First-principles data

r2SCAN predicts that N on O's site next to Y on Al's site in alpha-Al2O3 (space group R-3c) (in its lowest form at each charge) (remark: the pair may not be bound; not checked against measurements) has a relaxation volume for q = -1, E_F at the VBM of 16.6 Å3, a relaxation volume in charge state -1 with the Fermi level at the conduction band minimum of 8.6 Å3, a rate of change of the formation energy with equibiaxial tensile strain in (001), charge -1, Fermi level at the top of the valence band of -605 meV/%, a lowest slope of formation energy vs. tensile strain among defect orientations, uniaxial stress along [100], charge -1, Fermi level at the valence band maximum of -221 meV/% and a maximum strain derivative of the defect formation energy over orientations, uniaxial tension along [100], charge state -1, Fermi level at the VBM of -204 meV/%. r2SCAN gives a sulfur-for-oxygen substitution adjacent to a boron-for-silicon substitution in quartz (SiO2) (space group P3_221) (lowest formation energy configuration for each q) (remark: not checked against measurements) a relaxation volume of the defect with charge 0 of 11.6 Å3.